TlVW2O8 (P-3m1) by r2SCAN+U => ΔHf -2.12 eV/atom
Mg4Sn5 (I4/mmm) by r²SCAN => shortest Sn–Sn distance 3.15 angstrom, Mg–Sn nearest-neighbor distance 3.24 angstrom